Calculated properties

Calculations on R-3 CaPdF6(01-12) on Cmcm Ta3N5(110) with r2SCAN+rVV10 yield an ideal work of separation of 1.04 J m⁻², a minimum interfacial distance of 1.98 Å and an interface dipole of 0.340 eV.
With r2SCAN+rVV10, we obtain for MoP2 (010) (Cmc2_1) with a Sn (100) (I4_1/amd) overlayer, lattice match 2 an ideal work of separation of 1.04 J m⁻², a minimum interfacial distance of 2.63 Å and a Φ(film) − Φ(substrate) of -0.902 eV.
With r2SCAN+rVV10, we obtain for P-31m Li2ZrF6(10-10) on P42/mnm TiO2(100) an ideal work of separation of 0.309 J m⁻², a minimum interfacial distance of 1.98 Å and an interface dipole of -0.101 eV.
With r2SCAN+rVV10, we obtain for ZrAl3 (001) (I4/mmm) with an In (101) (I4/mmm) overlayer an ideal work of separation of 1.93 J m⁻², a minimum interfacial distance of 2.89 Å and a Φ(film) − Φ(substrate) of -0.240 eV.
Calculations on Pd2Si (0001) (P-62m) with a Zr (0001) (P6_3/mmc) overlayer with r2SCAN+rVV10 yield an ideal work of separation of 4.17 J m⁻², a minimum interfacial distance of 2.76 Å and a Φ(film) − Φ(substrate) of -0.143 eV.
Calculations on Lu2WO6 (100) (P2/c) with a RuP2 (010) (Pnnm) overlayer with r2SCAN+rVV10 yield an ideal work of separation of 0.831 J m⁻², a minimum interfacial distance of 1.59 Å and an interface dipole of 1.55 eV.
Calculations on F-43m AlAs(110) on Fm-3m PbTe(110) with r2SCAN+rVV10 yield an ideal work of separation of 0.405 J m⁻², a minimum interfacial distance of 2.62 Å and an interface dipole of 0.644 eV.
Calculations on Sr3Ti2O7 (001) (I4/mmm) with a ZrAl3 (001) (I4/mmm) overlayer with r2SCAN+rVV10 (remark: this method failed a lab check: work of separation) yield an ideal work of separation of 2.03 J m⁻².